{"compound": "TiCo4Al5", "space_group": "P4/mmm, #123", "method": "MACE-MPA-0 (machine-learned potential)", "E_f [eV atom⁻¹]": -0.57}